Calculated properties

| Formula | Symmetry | Case | Theory | Computed energy gap [eV] |
|---|---|---|---|---|
| KPN2 | Fd-3m | lattice fixed to that of RbPN2 | r2SCAN | 2.99 |
| triclinic MgZnGeSeS$_{3}$ | P1 | - | PBEsol | 1.98 |
| trigonal ordered ZnS$_{0.25}$Se$_{0.75}$ | P3m1 | under 6 GPa pressure | HSE06 | 2.77 |
| tetragonal Sr$_{2}$PtCoSi$_{2}$ | P$\bar{4}$m2 | - | HSE12s | 0.00 |
| orthorhombic ordered Ba$_{0.5}$Ca$_{0.5}$Mo$_{2}$O$_{4}$ | Amm2 | +3.6% [001] uniaxial strain, lateral dimensions fixed | HISS+SOC | 0.00 |
| trigonal ordered Ge$_{0.25}$Si$_{0.75}$ | P3m1 | (0001) in-plane biaxial strain of +2.4%, no out-of-plane cell relaxation | HSE06 | 0.97 |
| monoclinic HgPb$_{2}$I$_{4}$ | C2/m | - | HSE06 | 2.56 |
| monoclinic ordered Sn$_{0.5}$Ge$_{0.125}$Si$_{0.375}$ | Cm | - | HSE06 | 0.84 |